Simulation summary

When In<sub>3</sub>AsSe<sub>2</sub>S in Pmn2<sub>1</sub> is calculated with HSE06 (remark: or more), the largest principal hole effective mass (HSE06) is 50 m₀.
When ordered GaTe<sub>0.25</sub>Se<sub>0.75</sub> in P6<sub>3</sub>mc is calculated with HSE06 (remark: or more), the largest principal hole effective mass (HSE06) is 50 m₀.